DFT results

CHGNet 0.3.0 (machine-learned potential) gives Ba3Fe2CuO8 (Pmmm) an atomic volume of 14.0 Å³/atom.
PBEsol+D3(BJ) predicts that LiCdSeH (R-3m) has a formation energy per atom of -0.47 eV per atom.